Computed values

Formula, Symmetry, Case, Method, Result
Ir5Y, "P6/mmm, #191", -, PBEsol, C33 542.7 GPa; C44 106.8 GPa; VRH Poisson's ratio 0.307; polycrystalline longitudinal sound velocity 4.907 km/s; aggregate shear-wave velocity VS 2.588 km/s; Debye temperature ΘD from the average sound velocity 335.4 K
SrC2N2S2, C2/c, -, optB88-vdW, calculated lowest direct band-gap energy E_dir 3.867 eV
RhPt2, P-3m1, "+2.25% biaxial strain in the (0001) plane, other dimensions held", PBE, mean nearest-neighbour (NN) spacing 2.765 angstrom; minimum first-shell distance around Rh 2.765 angstrom; longest Rh–X distance (X = first-shell neighbor) 2.840 angstrom
MgCd2Te3, "I-4m2, #119", -, PBEsol, mass density 5.151 g/cc; mean nearest-neighbour (NN) spacing 2.799 angstrom; a-axis lattice constant 4.593 angstrom; unit cell dimension c 19.31 angstrom; Te-site bond length averaged over the 4 nearest neighbours 2.804 angstrom
SnSi3Ge4, P3m1, -, PBE, volume 23.9 Å^3/atom
CdSiN2, "P3m1, #156", -, PET-OMAD-S (machine-learned potential), volume 12.0 Å^3/atom
Pb5SSe2Te2, Imm2, -, LDA, volume 28.6 Å^3/atom
TiTa5C6, "Cmmm, #65", -, PBE, mass density 12.83 g/cc; mean nearest-neighbour (NN) spacing 2.208 angstrom; a-axis lattice constant 4.458 angstrom; lattice constant b 13.34 angstrom; unit cell dimension c 4.459 angstrom; Ti-site bond length averaged over the 6 nearest neighbours 2.222 angstrom